Calculated properties

[PBE+D3(BJ)] ReWS₂Se₂ (space group P-6m2, #187), -0.8% biaxial strain in the (11-20) plane: perpendicular strain ε_⊥ along the (11-20) normal = 0.186 %